Q: What does DFT-PBEsol give for Ni5Ti (space group Cmmm) (uniaxial strain ∥ [001]: -3%, transverse dimensions constant)?
A: The D(E) averaged from about 0.2 eV below to about 0.2 eV above E_F is 1.015 states/eV per atom, the strain energy per atom is 9.578 meV atom⁻¹ and the uniaxial stress σ (positive in tension) is -9.678 GPa.